Simulation summary

compound  space group  functional  density of states within about 0.2 eV of the Fermi level [states/eV per atom]  mean Fermi velocity [10⁵ m/s]
niobium nitride (NbN)  #8  revTPSS  0.358  2.759